[PET-OMat-S (machine-learned potential)] Co2Mn (Fd-3m): longitudinal acoustic velocity (polycrystalline average) = 5.380 km/s, speed of sound (shear waves, polycrystal) = 2.570 km/s, θ_D^el = 372.8 K
[PBEsol] SnGeSi (Imm2), +1% uniaxial strain along [100] (remark: doubtful): mean density of states in a window of roughly ±0.2 eV centred on E_F = 0.063 states/eV per atom
[optB86b-vdW] Pb4SSeTe2 (Pmm2), (001) in-plane biaxial strain of -1.6% (remark: doubtful: the result may have an error that comes from the set-up or the analysis): CBM effective mass = 0.13 mₑ
[PBE] BiTl3F6 (Fm-3m): reciprocal of the direction-averaged inverse hole effective mass = 0.394 mₑ